DFT-r2SCAN run on Ca2Pt2In3Sn in Cm finished: average partial charge on calcium by Bader partitioning = 1.40 e, average partial charge on platinum by Bader partitioning = -1.58 e, average partial charge on indium by Bader partitioning = 0.12 e, average partial charge on tin by Bader partitioning = 0.00 e
DFT-r2SCAN run on orthorhombic VHfAs in Pnma finished: average partial charge on hafnium by Bader partitioning = 1.31 e, average partial charge on vanadium by Bader partitioning = 0.50 e, average partial charge on arsenic by Bader partitioning = -1.81 e
DFT-r2SCAN run on tetragonal Pt4MnLa2Sb3 in P-4m2 finished: average partial charge on lanthanum by Bader partitioning = 1.63 e, average partial charge on manganese by Bader partitioning = 0.80 e, average partial charge on platinum by Bader partitioning = -1.22 e, average partial charge on antimony by Bader partitioning = 0.27 e
r2SCAN+rVV10 run on monoclinic GaBe2KCl6 in C2/c finished: average partial charge on potassium by Bader partitioning = 0.88 e, average partial charge on beryllium by Bader partitioning = 1.72 e, average partial charge on gallium by Bader partitioning = 0.78 e, average partial charge on chlorine by Bader partitioning = -0.85 e